Simulation summary

intermetallic LaScIr (space group Pnma), Ir-193 Moessbauer spectrometry
functional: r²SCAN
quadrupole splitting ΔE_Q of Ir: 6.80 mm/s
EFG V_zz (Ir): 44.0 ×10²¹ V/m²
EFG asymmetry (Ir): 0.13

B8La2O15 (space group P2/c)
functional: GW (G₀W₀@r2SCAN)
calculated min. direct gap: 8.22 eV
calculated band gap with SOC: 8.16 eV
calculated minimum direct band gap with spin-orbit coupling: 8.16 eV

C2F5La4 (space group Immm)
functional: r²SCAN
elastic stiffness constant C11: 102 GPa

intermetallic Sr4ZnAl (space group P4/mmm)
functional: r²SCAN
strontium 4d density of states at the Fermi energy per eV per strontium atom: 0.51
zinc 3d density of states at the Fermi energy per eV per zinc atom: 0.005
aluminum 3p density of states at the Fermi energy per eV per aluminum atom: 0.48

Ag2F6HHg (space group Pc)
functional: r²SCAN
H–F nearest-neighbor distance: 1.02 Å
Hg–F nearest-neighbor distance: 2.07 Å
Ag–F nearest-neighbor distance: 2.12 Å

strontium lanthanum gallium oxide SrLaGa3O7 (space group Cmm2), hole carriers
functional: r2SCAN+SOC
maximum S²σ/τ at 600 K: 12 ×10¹⁰ W/(m K² s)
maximum S²σ/τ at 900 K: 13 ×10¹⁰ W/(m K² s)

C6H4Br5Mo2S4 (space group R-3)
functional: r2SCAN+rVV10
formation energy relative to the convex hull: 237 meV atom⁻¹
cohesive energy of the solid: 4.31 eV per atom
ρ: 3.29 g/cc

intermetallic Ir2ZrAl (space group I4/mmm)
functional: r²SCAN
EFG V_zz (Ir): 10.0 ×10²¹ V/m²
EFG asymmetry (Ir): 0.00
Ir quadrupolar coupling magnitude: 197 MHz
Ir NQR frequency ν_NQR (highest line): 98.6 MHz

barium nickel oxide BaNiO2 (space group Cmcm), Pr substituting for Ba, at the chemical potential limit most favorable to the defect
functional: r2SCAN with HSE06 band edges
remark: further charges may be stable
defect formation energy ΔH_D,q (q = +1, E_F = E_V): -0.19 eV

intermetallic YFe (space group P63/mmc)
functional: r2SCAN+SOC
orbital moment of Y for a-axis magnetisation: -0.006 Bohr magnetons

InS3Si (space group C2/m), hole carriers
functional: HSE06+SOC
absolute Seebeck coefficient S(T = 900 K) at doping level N = 1e+18 cm⁻³: 761 μV K⁻¹
absolute Seebeck coefficient S(T = 900 K) at doping level N = 1e+19 cm⁻³: 562 μV K⁻¹
absolute Seebeck coefficient S(T = 900 K) at doping level N = 1e+20 cm⁻³: 364 μV K⁻¹
absolute Seebeck coefficient S(T = 900 K) at doping level N = 1e+21 cm⁻³: 166 μV K⁻¹

barium calcium oxide BaCaO2 (space group Pnma), Cl substituting for O, 4c site (0.16, 0.25, 0.75), most favorable growth conditions for this defect
functional: r2SCAN with HSE06 band edges
remark: further charges may be stable
defect formation energy ΔH_D,q (q = +1, E_F = E_V): -1.83 eV

lanthanum gold oxide LaAuO2 (space group Immm), Au-197 Moessbauer spectrometry
functional: r²SCAN
quadrupole splitting ΔE_Q of Au: -4.67 mm/s
EFG V_zz (Au): -42.0 ×10²¹ V/m²
EFG asymmetry (Au): 0.55

anti-CdCl2-type Cs2O, Cu interstitial
functional: r2SCAN+rVV10 with HSE06 band edges
zero-phonon line for hole capture in charge state +1: 1.16 eV

4H-Ge, hole carriers
functional: r2SCAN+SOC
remark: The undoped crystal's own electrons and holes change the coefficient by 10 μV/K or more up to 10¹⁸ per cm³ at 300 K, up to 10¹⁹ at 600 K and up to 10²⁰ at 900 K, and the second set's often at heavier doping and lower temperature too. Those values, of which some even have their sign reversed, hang on the gap, and on giving electrons and holes the same relaxation time. r2SCAN usually makes a gap too narrow. HSE06 gives these bands a gap of 0.53 eV
max. power factor/τ (Seebeck magnitude ≥ 100 μV/K, T = 900 K): 25 ×10¹⁰ W/(m K² s)

Fe84P16 metallic glass
functional: r²SCAN
remark: a learned potential made the glass
elastic modulus (E): 135.495 GPa

intermetallic SrMg2Sn4 (space group C2/c)
functional: r²SCAN
universal anisotropy factor A_U: 2.3

Ag4CdGe2S7 (space group Cc)
functional: r2SCAN+SOC
remark: The undoped crystal's own electrons and holes change the coefficient by 10 μV/K or more up to 10¹⁸ per cm³ at 900 K, and the second set's often at heavier doping and lower temperature too. Those values hang on the gap, and on giving electrons and holes the same relaxation time. r2SCAN usually makes a gap too narrow. HSE06 gives these bands a gap of 1.85 eV
intrinsic thermopower along the most conductive direction at 600 K: -881 μV K⁻¹
intrinsic Seebeck coefficient along the second most conductive axis at 600 K: -832 μV K⁻¹
Seebeck coefficient S of the undoped material at 600 K along the principal axis of lowest conductivity: -784 μV K⁻¹

calcium vanadium oxide Ca5VO6 (space group C2/m)
functional: r2SCAN+SOC
magnetic anisotropy energy density: 0.0070 MJ/m³
E_MCA: 0.0068 meV per magnetic atom

CrMoSe2S2 (space group P-6m2)
functional: r2SCAN+SOC
Cr orbital moment for magnetization along the c axis: 0.003 Bohr magnetons
Cr orbital moment for magnetization along [210]: 0.014 Bohr magnetons

β-Al2Ca3N4, antisite N on the Al sublattice
functional: r2SCAN with HSE06 band edges
spectral width of the emission at room temperature (h⁺ capture, initial q = -1): 0.60 eV

TaNb6Pt (space group Amm2)
functional: r²SCAN
EFG asymmetry (Ta): 0.40
EFG V_zz (Pt): -5.13 ×10²¹ V/m²
EFG asymmetry (Pt): 0.62

aluminum tungsten oxide Al2WO6 (space group P-31m)
functional: r²SCAN
m*_pol (electron): 5.9 mₑ

Zr4TaC4 (space group I4/m)
functional: r²SCAN
formation energy relative to the convex hull: 73 meV atom⁻¹
DOS at the Fermi level: 0.42 per eV per atom
γ_band: 8.91 mJ/(mol K²)
N(E_F) with SOC: 0.44 per eV per atom

MoCo2Ir (space group Cmcm)
functional: r2SCAN+SOC
Mo orbital moment for magnetization along the c axis: 0.007 Bohr magnetons
μ_orb of Mo (spins ∥ b): -0.005 Bohr magnetons
μ_orb of Ir (spins ∥ b): 0.010 Bohr magnetons

rock-salt NaBr (space group Fm-3m)
functional: SCAN
C44: 10.9 GPa
C66: 10.9 GPa
expt.: C44 = 9.7 GPa (rock-salt, single crystal, 293 K)

wolframite-type GaO4Ta, vanadium substituting for Ta
functional: r2SCAN with HSE06 band edges
remark: further charges may be stable
transition level (4+/3+) above E_v: 0.46 eV

GeMgO6Te (space group P-31c), antisite Te on the Ge sublattice, chemical potential limit: equilibrium with host decomposition phases
functional: r2SCAN with HSE06 band edges
remark: further charges may be stable
E_form (E_F at midgap): 1.22 eV

IrOPY (space group P4/nmm)
functional: r²SCAN
EFG V_zz (Ir): 3.90 ×10²¹ V/m²
EFG asymmetry (Ir): 0.00
Ir quadrupolar coupling magnitude: 76.9 MHz
Ir NQR frequency ν_NQR (highest line): 38.4 MHz

thallium vanadium fluoride Tl2VF5 (space group C2/c)
functional: r2SCAN+U
T_ord (mean field): 15 K

AgAuSe3Te (space group P21/m), hole carriers
functional: r2SCAN+SOC
remark: The undoped crystal's own electrons and holes change the coefficient by 10 μV/K or more up to 10¹⁹ per cm³ at 300 K, up to 10²⁰ at 600 K and up to 10²⁰ at 900 K, and the second set's often at heavier doping and lower temperature too. Those values hang on the overlap, and on giving electrons and holes the same relaxation time. r2SCAN can close a real gap. HSE06 gives these bands a gap of 0.28 eV
max. power factor/τ (Seebeck magnitude ≥ 100 μV/K, T = 900 K): 28 ×10¹⁰ W/(m K² s)

cobalt iridium germanide CoIrGe (space group Pnma)
functional: r2SCAN+SOC
magnetic anisotropy energy density: 2.50 MJ/m³
E_MCA: 0.61 meV per magnetic atom
anisotropy field: 14 T
magnetic hardness parameter κ: 3.99
upper bound on (BH)_max: 39 kJ/m³